Calculated properties

[vdW-DF-cx] monoclinic ThTe3 (P2_1/m): ΔE_f = -0.94 eV atom⁻¹